Simulation summary

Within PBEsol, the (010) face of B1 Co1 Fe1 [Ima2] (film 7.5 angstroms in thickness) is found to have a work function of 4.0 eV.